Crystal  Symmetry  Case  Functional  Remark  Result
AcAt3  P6_3/m, hexagonal  (0001) surface plane, 7.4 Å film  r²SCAN+SOC  doubtful: it includes the strain energy of another functional's geometry  surface energy σ 0.26 J m-2
ZrMnGe  Pnma, orthorhombic  (010) surface plane, 3.7 Å film  r2SCAN  -  electron work function 4.02 eV
Pd6SnSb2  P-62m, hexagonal  (10-10) surface plane, 19.3 Å film  WC  -  electron work function 4.59 eV
PdF4 (palladium(IV) fluoride)  Cmce, orthorhombic  sheet, 2 layers  r²SCAN+D3(BJ)  -  energy of cleavage 0.30 J m-2
HfRh6SiP3  P-6, hexagonal  substitutional carbon on the phosphorus site (C(P)), 11.1% C  PBEsol  -  electronic density of states near the Fermi level (within about 0.4 eV) 0.449 states/eV per atom
BaV2F6  P-31m, trigonal  (11-20) surface plane, 8.3 Å film  PBEsol  not the ground state  surface energy σ 0.62 J m-2
Mg4Zn3  P6_3/m, hexagonal  -  MVS  -  computed bandgap 0.00 eV
CsBr3 (caesium tribromide)  R-3m, rhombohedral  (11-20) surface plane, 12.8 Å film  HISS+SOC  -  computed lowest direct bandgap 3.621 eV
SrMgNiGa  R3m, rhombohedral  (11-20) surface plane, 4.2 Å film  HSE12s  -  electron work function 3.22 eV
Zr2Ag3  P4/nmm, tetragonal  (100) surface plane, 7.0 Å film  r²SCAN+D3(BJ)-ATM  -  electron work function 3.61 eV
SrGe2I6  C2/m, monoclinic  sheet, 2 layers  HSE12  -  electron affinity 3.46 eV
Sc3RhAl3Si2  P-62m, hexagonal  (10-10) surface plane, 5.7 Å film  vdW-DF-cx  doubtful: it includes the strain energy of another functional's geometry  surface energy σ 1.86 J m-2
CaAu4Ag2  I4/mmm, tetragonal  (101) surface plane, 12.8 Å film  r²SCAN-L  -  electronic density of states near the Fermi level (within about 0.2 eV) 0.305 states/eV per atom
Cu3AgTiTe4  I222, orthorhombic  -  HSE06  -  average nearest-neighbor distance around Ag (CN = 4) 2.770 Å
In6CN2  P-1  -  HSE06  -  computed bandgap 0.00 eV
SrIrZnSn  R3m, rhombohedral  (11-20) surface plane, 4.4 Å film  r2SCAN  -  nearest-neighbor distance averaged over all atoms 2.658 Å; slab thickness between the outermost nuclei 2.833 Å; shortest interatomic distance 2.422 Å
TaNb3Ru2  Amm2  -  r2SCAN  -  ΘD (elastic) 324.7 K
Na2UO3  C2/m, monoclinic  (010) surface plane, 10.2 Å film  HSE06  -  electron affinity 1.66 eV
Ni4TiSi3  Cmm2, orthorhombic  -  r2SCAN  -  lattice parameter a 5.192 Å; cell parameter along the b axis 7.270 Å; c 4.954 Å; ρ 6.516 g/cm^3; nearest-neighbor distance averaged over all atoms 2.371 Å; average nearest-neighbor distance around Ni (CN = 12) 2.543 Å
HfGa2-type TiAl2  -  substitutional cobalt on the aluminum site (Co(Al)) (next to 8 Al and 4 Ti), 1 in 16  PET-OMat-S (machine-learned potential)  -  substitution energy E_sub 0.34 eV
IrCuAl2  Cmme, orthorhombic  -  HISS+SOC  -  electronic density of states near the Fermi level (within about 0.4 eV) 0.060 states/eV per atom
Ti2NiAl3  P6_3/mmc, hexagonal  (10-10) surface plane, 4.4 Å film  PET-OMat-S (machine-learned potential)  -  surface energy σ 1.61 J m-2
Ca3SnF2  Cmcm, orthorhombic  substitutional cadmium on the calcium site (Cd(Ca)) (4-fold site), 1 in 12  HSE06  -  computed widest DOS gap near the Fermi level EF 0.824 eV; computed highest occupied to lowest unoccupied eigenvalue gap 0.824 eV
Ir2ZnAl  Fm-3m, cubic  (110) surface plane, 8.5 Å film  LDA  -  electron work function 5.28 eV